Computed values

We ran PBEsol on a (1 0 0)-oriented surface of anatase hafnia (6.0 Å slab) and found that its mean nearest-neighbor separation is 1.975 Å, its vertical distance between the film's topmost and bottommost nuclei is 4.656 Å and its minimum distance between any two atoms is 1.918 Å.

We ran PBEsol on a (11-20)-oriented surface of Cd2SSe (P3m1) (8.4 Å slab) and found that its mean nearest-neighbor separation is 2.508 Å, its vertical distance between the film's topmost and bottommost nuclei is 6.944 Å and its minimum distance between any two atoms is 2.449 Å.

When a (1 0 0)-oriented surface of LiZrSiP (P4/nmm) (5.3 Å slab) is calculated with LDA, the mean nearest-neighbor separation is 2.474 Å, the vertical distance between the film's topmost and bottommost nuclei is 4.657 Å and the minimum distance between any two atoms is 2.376 Å.

When a (11-20)-oriented surface of Ga3Al2As3Sb2 (R3m) (6.2 Å slab) is calculated with PBEsol, the mean nearest-neighbor separation is 2.492 Å, the vertical distance between the film's topmost and bottommost nuclei is 4.963 Å and the minimum distance between any two atoms is 2.429 Å.

We ran PBE on a (11-20)-oriented surface of Cu2PBr (R3m) (3.6 Å slab) and found that its mean nearest-neighbor separation is 2.217 Å, its vertical distance between the film's topmost and bottommost nuclei is 2.604 Å and its minimum distance between any two atoms is 2.140 Å.

When a (1 0 0)-oriented surface of RuIrO4 (P-421m) (8.9 Å slab) is calculated with r2SCAN, the mean nearest-neighbor separation is 1.929 Å, the vertical distance between the film's topmost and bottommost nuclei is 8.628 Å and the minimum distance between any two atoms is 1.890 Å.

We ran PBEsol on the (11-20) surface of CoAl2 (P-3m1) (4.1 Å film) and found that its mean nearest-neighbor separation is 2.366 Å, its vertical distance between the film's topmost and bottommost nuclei is 2.909 Å and its minimum distance between any two atoms is 2.177 Å.

We ran PBE+D3(BJ) on a 2D form of WMoTe4 (Pmn21) (1L) and found that its mean nearest-neighbor separation is 2.740 Å, its height difference Δz between the highest and lowest atoms is 4.170 Å, its length of lattice vector a is 3.437 Å and its lattice constant b is 6.282 Å.

We ran PBEsol on the (10-10) surface of Al6SbAs5 (P31m) (6.1 Å film) and found that its mean nearest-neighbor separation is 2.450 Å, its vertical distance between the film's topmost and bottommost nuclei is 4.509 Å and its minimum distance between any two atoms is 2.404 Å.

When a (0001)-oriented surface of InCu3O2 (R-3m) (6.5 Å slab) is calculated with PBEsol, the mean nearest-neighbor separation is 1.911 Å, the vertical distance between the film's topmost and bottommost nuclei is 4.035 Å and the minimum distance between any two atoms is 1.818 Å.

We ran PBEsol on a (11-20)-oriented surface of YScIn2N4 (R-3m) (5.0 Å slab) and found that its mean nearest-neighbor separation is 2.211 Å, its vertical distance between the film's topmost and bottommost nuclei is 3.380 Å and its minimum distance between any two atoms is 2.072 Å.

When a (1 0 0)-oriented surface of SnSi4CGe4 (Imm2) (3.8 Å slab) is calculated with PBE, the mean nearest-neighbor separation is 2.266 Å, the vertical distance between the film's topmost and bottommost nuclei is 3.399 Å and the minimum distance between any two atoms is 1.804 Å.

We ran PBEsol on a (1 0 0)-oriented surface of InGa2P3 (I-4m2) (7.9 Å slab) and found that its mean nearest-neighbor separation is 2.371 Å, its vertical distance between the film's topmost and bottommost nuclei is 6.498 Å and its minimum distance between any two atoms is 2.319 Å.

We ran PBEsol on a (0 0 1)-oriented surface of Co2GeSi (P21) (9.0 Å slab) and found that its mean nearest-neighbor separation is 2.279 Å, its vertical distance between the film's topmost and bottommost nuclei is 8.305 Å and its minimum distance between any two atoms is 2.206 Å.

When a 2D form of HfSSe (P3m1) (2-layer slab) is calculated with PBE+D3(BJ), the mean nearest-neighbor separation is 2.586 Å, the height difference Δz between the highest and lowest atoms is 8.992 Å and the mean interlayer distance is 5.955 Å.

When a (0 1 0)-oriented surface of Mo3Al (Immm) (8.8 Å slab) is calculated with PBE, the mean nearest-neighbor separation is 2.645 Å, the vertical distance between the film's topmost and bottommost nuclei is 6.683 Å and the minimum distance between any two atoms is 2.604 Å.

When a (11-20)-oriented surface of MgZn3O4 (P3m1) (8.2 Å slab) is calculated with PBE, the mean nearest-neighbor separation is 1.945 Å, the vertical distance between the film's topmost and bottommost nuclei is 6.631 Å and the minimum distance between any two atoms is 1.877 Å.

When a (1 0 0)-oriented surface of Zn3STe2 (I-4m2) (6.3 Å slab) is calculated with PBE, the mean nearest-neighbor separation is 2.478 Å, the vertical distance between the film's topmost and bottommost nuclei is 4.747 Å and the minimum distance between any two atoms is 2.316 Å.

When a (010)-oriented slab of PdNiSi2 (~11 Å thick, indexed on the ordered crystal's axes, outermost Si replaced by Sn) is calculated with PBEsol, the mean nearest-neighbor separation is 2.377 Å, the height difference Δz between the highest and lowest atoms is 10.78 Å and the distance from a substituted site to the nearest host atom in the film is 2.598 Å.

We ran r2SCAN on a (1 1 0)-oriented surface of Zn3SO2 (Cmc21) (10.2 Å slab) and found that its mean nearest-neighbor separation is 2.002 Å, its vertical distance between the film's topmost and bottommost nuclei is 9.023 Å and its minimum distance between any two atoms is 1.879 Å.

We ran rev-vdW-DF2 on a 2D form of Sn2SSe (Pmc21) (3-layer slab) and found that its mean nearest-neighbor separation is 2.684 Å, its height difference Δz between the highest and lowest atoms is 14.37 Å and its mean interlayer distance is 5.729 Å.

When a (11-20)-oriented surface of ScTlS2 (P63/mmc) (3.8 Å slab) is calculated with PBE, the mean nearest-neighbor separation is 2.618 Å, the vertical distance between the film's topmost and bottommost nuclei is 2.315 Å and the minimum distance between any two atoms is 2.455 Å.

We ran PBE on a (1 1 0)-oriented surface of Fe2PtPd (P4/mmm) (7.7 Å slab) and found that its mean nearest-neighbor separation is 2.619 Å, its vertical distance between the film's topmost and bottommost nuclei is 5.843 Å and its minimum distance between any two atoms is 2.583 Å.

When a (0 0 1)-oriented surface of zirconium silicon selenide (ZrSiSe) (P4/nmm) (16.7 Å slab) is calculated with PBEsol, the mean nearest-neighbor separation is 2.687 Å, the vertical distance between the film's topmost and bottommost nuclei is 14.78 Å and the minimum distance between any two atoms is 2.548 Å.

We ran PBEsol on the (110) surface of Sr2InPO6 (Fm-3m) (5.4 Å film) and found that its mean nearest-neighbor separation is 1.799 Å, its vertical distance between the film's topmost and bottommost nuclei is 8.213 Å and its minimum distance between any two atoms is 1.534 Å.

When a (0 1 0)-oriented surface of SnGeN2 (Ima2) (3.8 Å slab) is calculated with PBEsol, the mean nearest-neighbor separation is 1.881 Å, the vertical distance between the film's topmost and bottommost nuclei is 2.221 Å and the minimum distance between any two atoms is 1.750 Å.

We ran PBEsol on a (0 1 0)-oriented surface of GeSi2N4 (P21/m) (5.9 Å slab) and found that its mean nearest-neighbor separation is 1.699 Å, its vertical distance between the film's topmost and bottommost nuclei is 4.979 Å and its minimum distance between any two atoms is 1.619 Å.

When a (0 1 0)-oriented surface of rammelsbergite (nickel diarsenide) (5.8 Å slab) is calculated with PBEsol, the mean nearest-neighbor separation is 2.310 Å, the vertical distance between the film's topmost and bottommost nuclei is 4.268 Å and the minimum distance between any two atoms is 2.304 Å.

We ran PBEsol on a (0 1 0)-oriented surface of NiCu5 (Cmmm) (5.3 Å slab) and found that its mean nearest-neighbor separation is 2.462 Å, its vertical distance between the film's topmost and bottommost nuclei is 3.433 Å and its minimum distance between any two atoms is 2.462 Å.

When the (101) surface of L10 NiFe (P4/mmm) (4.1 Å film) is calculated with PBE, the mean nearest-neighbor separation is 2.419 Å, the vertical distance between the film's topmost and bottommost nuclei is 2.029 Å and the minimum distance between any two atoms is 2.407 Å.

We ran PBEsol on the (11-20) surface of MgZnO2 (R-3m) (6.0 Å film) and found that its mean nearest-neighbor separation is 2.000 Å, its vertical distance between the film's topmost and bottommost nuclei is 4.438 Å and its minimum distance between any two atoms is 1.985 Å.

We ran PBE on a (0001)-oriented slab of zinc (Zn) (thickness ~7 Å, Al replacing the outermost Zn atoms) and found that its mean nearest-neighbor separation is 2.633 Å, its height difference Δz between the highest and lowest atoms is 4.846 Å and its distance from a substituted site to the nearest host atom in the film is 2.860 Å.